DFT results

Formula	Case	Theory	Remark	¹⁷O C_Q [MHz]
amorphous InGaO_x (In/Ga = 3/1)	O atom (bonded to 3 In and 1 Ga; to 2 In and 1 Ga without the defect; 3.65 Å from the defect) at an O vacancy holding two H (charge +2; as one H on metal and a hydroxyl; the missing O was bonded to 3 In and 1 Ga; nearest metals In at 2.1 Å, Ga at 2.2 Å, In at 2.2 Å, In at 2.5 Å and In at 3.4 Å)	HSE06 on r2SCAN geometries	such values missed their lab check; a learned potential made the glass	-3.19